First-principles data

unimolecular rate theory on CCSD(T)//PBE0-D3(BJ) gives gaseous CF3CHO (10 Pa in 100 Pa of N2) (remark: the same calculation in ωB97M-V missed its lab check on main-group rates; faster routes may be missing) an upper-limit log10 k_tot (k_tot in s⁻¹), single-step unimolecular dissociation, all channels, 100 °C of -29.7, an upper-limit log10 k_tot (k_tot in s⁻¹), single-step unimolecular dissociation, all channels, 200 °C of -19.9, an upper-limit log10 k_tot (k_tot in s⁻¹), single-step unimolecular dissociation, all channels, 300 °C of -13.6, an upper-limit log10 k_tot (k_tot in s⁻¹), single-step unimolecular dissociation, all channels, 400 °C of -9.4 and a temperature at which the upper bound on the total single-step unimolecular decomposition rate constant reaches 0.01 s⁻¹ of 710 °C. unimolecular rate theory on r2SCAN-D4//PBE0-D3(BJ) predicts that gaseous CH3CH2C(O)CHCHCCH (p = 10 Pa, p(N2) = 100 Pa) (remark: the same calculation in ωB97M-V missed its lab check on main-group rates; faster routes may be missing) has an upper-limit log10 k_tot (k_tot in s⁻¹), single-step unimolecular dissociation, all channels, 100 °C of -17.9, an upper-limit log10 k_tot (k_tot in s⁻¹), single-step unimolecular dissociation, all channels, 200 °C of -9.7, an upper-limit log10 k_tot (k_tot in s⁻¹), single-step unimolecular dissociation, all channels, 300 °C of -4.4, an upper-limit log10 k_tot (k_tot in s⁻¹), single-step unimolecular dissociation, all channels, 400 °C of -0.7 and a temperature at which the upper bound on the total single-step unimolecular decomposition rate constant reaches 0.01 s⁻¹ of 360 °C. unimolecular rate theory on CCSD(T)//PBE0-D3(BJ) gives gaseous RuOF2 (p = 10 Pa, p(N2) = 100 Pa) (remark: the same calculation in ωB97M-V missed its lab check on main-group rates; the fastest channel needs a change of spin, so may be far slower; a ground state's spin is unsure; the program warned about an electronic state) an upper-limit log10 k_tot (k_tot in s⁻¹), single-step unimolecular dissociation, all channels, 100 °C of -42.4, an upper-limit log10 k_tot (k_tot in s⁻¹), single-step unimolecular dissociation, all channels, 200 °C of -30.8, an upper-limit log10 k_tot (k_tot in s⁻¹), single-step unimolecular dissociation, all channels, 300 °C of -23.3 and an upper-limit log10 k_tot (k_tot in s⁻¹), single-step unimolecular dissociation, all channels, 400 °C of -18.0. unimolecular rate theory on CCSD(T)//PBE0-D3(BJ) gives gaseous CH3CHNC(CH3)NC(CH2)CH3 (p = 10 Pa, p(N2) = 100 Pa) (remark: the same calculation in ωB97M-V missed its lab check on main-group rates; faster routes may be missing) an upper-limit log10 k_tot (k_tot in s⁻¹), single-step unimolecular dissociation, all channels, 100 °C of -25.3, an upper-limit log10 k_tot (k_tot in s⁻¹), single-step unimolecular dissociation, all channels, 200 °C of -15.7, an upper-limit log10 k_tot (k_tot in s⁻¹), single-step unimolecular dissociation, all channels, 300 °C of -9.4, an upper-limit log10 k_tot (k_tot in s⁻¹), single-step unimolecular dissociation, all channels, 400 °C of -5.0 and a temperature at which the upper bound on the total single-step unimolecular decomposition rate constant reaches 0.01 s⁻¹ of 490 °C.